Calculated properties

With r2SCAN+rVV10, we obtain for tetragonal CrCuAl2 (P4/mmm) a density of states within about 0.4 eV of the Fermi level of 0.458 states/eV per atom, a spin polarisation near the Fermi level of 15.13 % and a largest spin moment on one atom of 2.625 μB.

With PBEsol, we obtain for titanium-site magnesium (MgTi) in C54-titanium disilicide (25% Mg) (remark: doubtful: the average over energy may be far from the value at the Fermi level itself, and can even change the other way) a density of states within about 0.4 eV of the Fermi level of 0.366 states/eV per atom.

Calculations on Ti substituting for Nb in Sc2NbZn (P4/mmm) (1 in 8) with LDA (remark: doubtful: the average over energy may be far from the value at the Fermi level itself, and can even change the other way) yield a density of states within about 0.4 eV of the Fermi level of 0.993 states/eV per atom.

With vdW-DF2, we obtain for gold-site cadmium (CdAu) in trigonal Pd2Au3In3 (P31m) (1 in 9) (remark: doubtful) a density of states within about 0.4 eV of the Fermi level of 0.359 states/eV per atom.

Calculations on molybdenum-site indium (InMo) (next to 2 Mo, 5 Se and 1 Te) in monoclinic Mo2Se3Te (Pm) (1 in 8) with HSE06+D3(BJ) yield a density of states within about 0.4 eV of the Fermi level of 0.165 states/eV per atom.

With PBEsol, we obtain for a neutral N vacancy (site 3 of 4) in TaW3N4 (Pmm2) (32-atom cell) a density of states within about 0.4 eV of the Fermi level of 0.417 states/eV per atom.

Calculations on copper-site silver (AgCu) in cubic Pt7Cu (Fm-3m) (1 in 4) with HSE06 yield a density of states within about 0.4 eV of the Fermi level of 0.857 states/eV per atom.

Calculations on indium-site thallium (TlIn) (site 1 of 2) in tetragonal MgRh4In3 (I4/mmm) (16.7% Tl) with HSE06 yield a density of states within about 0.4 eV of the Fermi level of 0.163 states/eV per atom.

Calculations on monoclinic Pt2BiSbAs2 (P2_1) with TPSS yield a density of states within about 0.4 eV of the Fermi level of 0.200 states/eV per atom.

With MS-PBEl, we obtain for titanium-site hafnium (HfTi) in tetragonal TiTa2Sb (P4_2/mmc) (1 in 8) a density of states within about 0.4 eV of the Fermi level of 0.968 states/eV per atom.

Calculations on V3W (P4/mmm) with PBEsol yield a density of states within about 0.4 eV of the Fermi level of 1.315 states/eV per atom.

Calculations on CoCu3Ni (Cm) with r2SCAN (remark: doubtful: two programs disagree under PBEsol) yield a density of states within about 0.4 eV of the Fermi level of 0.611 states/eV per atom.

With LDA, we obtain for cubic Nb3Cr (Fm-3m) a density of states within about 0.4 eV of the Fermi level of 1.330 states/eV per atom.

With r2SCAN+rVV10, we obtain for ZrPd5As (P4/mmm) a density of states within about 0.4 eV of the Fermi level of 0.348 states/eV per atom.

With HISS, we obtain for tetragonal TaW2Mo5 (P4_2/mmc) a density of states within about 0.4 eV of the Fermi level of 0.340 states/eV per atom.

Calculations on tetragonal Co8NiB2Si4 (I-42m) with optB88-vdW yield a density of states within about 0.4 eV of the Fermi level of 0.833 states/eV per atom.

With GAM, we obtain for germanium-site gallium (GaGe) (9-fold site) in orthorhombic Zr5Ge3 (Fmmm) (1 in 12) a density of states within about 0.4 eV of the Fermi level of 0.908 states/eV per atom.

Calculations on neutral antisite mercury on the indium sublattice (HgIn) (next to 2 Hg and 4 Te) in monoclinic In4HgTe3 (P2/c) (32-atom cell) with PBEsol yield a density of states within about 0.4 eV of the Fermi level of 0.372 states/eV per atom.

Calculations on rhombohedral Hf2ZrTi5N8 (R3m) with N12 yield a density of states within about 0.4 eV of the Fermi level of 0.398 states/eV per atom.

Calculations on neutral antisite manganese on the gold sublattice (MnAu) (site 3 of 4) in tetragonal MnAu9Ag2 (P4/mmm) (24-atom cell) with vdW-DF-C09 (remark: not the ground state) yield a density of states within about 0.4 eV of the Fermi level of 0.343 states/eV per atom, a spin polarisation near the Fermi level of -18.48 %, a net spin moment of the cell of 12.84 μB and a largest spin moment on one atom of 4.163 μB.

With HSE06, we obtain for arsenic-site tellurium (TeAs) in rock-salt indium(III) arsenide (1 in 16) (remark: doubtful) a density of states within about 0.4 eV of the Fermi level of 0.483 states/eV per atom.

With r2SCAN+rVV10, we obtain for neutral antisite iron on the cobalt sublattice (FeCo) in cubic ZrFeCo4 (F-43m) (24-atom cell) a density of states within about 0.4 eV of the Fermi level of 0.894 states/eV per atom, a spin polarisation near the Fermi level of -56.76 %, a net spin moment of the cell of 35.2 μB and a largest spin moment on one atom of 3.091 μB.

With LDA, we obtain for a neutral titanium vacancy (Vac(Ti)) (site 7 of 7) in triclinic Ti7VC2N6 (P1) (32-atom cell) a density of states within about 0.4 eV of the Fermi level of 0.380 states/eV per atom.

Calculations on scandium-site titanium (TiSc) in tetragonal ScSnTe (P4/nmm) (1 in 8) with mBEEF yield a density of states within about 0.4 eV of the Fermi level of 0.433 states/eV per atom.

Calculations on Cd substituting for Pd in V2CoPd (P4/mmm) (1 in 8) with HISS yield a density of states within about 0.4 eV of the Fermi level of 0.606 states/eV per atom.

With r2SCAN, we obtain for hexagonal La2IrGe3 (P6/mmm) a density of states within about 0.4 eV of the Fermi level of 0.404 states/eV per atom.

With vdW-DF-cx, we obtain for aluminum-site indium (InAl) in hexagonal SrNi3Al2 (P6/mmm) (1 in 12) a density of states within about 0.4 eV of the Fermi level of 0.465 states/eV per atom.

With SCAN, we obtain for selenium-site bromine (BrSe) (site 1 of 3) in trigonal Pt2SSe3 (P3m1) (8.33% Br) a density of states within about 0.4 eV of the Fermi level of 0.284 states/eV per atom.

Calculations on rhombohedral Pd6AuSn12 (R-3) with r2SCAN+rVV10 (remark: doubtful) yield a density of states within about 0.4 eV of the Fermi level of 0.459 states/eV per atom.

Calculations on CrB-type niobium monoboride with r2SCAN+SOC yield a density of states within about 0.4 eV of the Fermi level of 0.229 states/eV per atom.

With HSE06, we obtain for triclinic V9Te5Se3 (P1) (remark: doubtful: the cells may differ in a second way, such as a distortion that only some of them made, so their differences needn't come from the stated change) a density of states within about 0.4 eV of the Fermi level of 0.394 states/eV per atom.

With SOGGA, we obtain for ruthenium-site zirconium (ZrRu) in rutile ruthenium oxide (1 in 8) a density of states within about 0.4 eV of the Fermi level of 0.635 states/eV per atom.